DFT results

1. famatinite (Cu3S4Sb), r2SCAN structure: PBEsol (remark: it has a gap, or nearly one, in some functional, so may be no metal) mean Fermi velocity 2.85 ×10⁵ m/s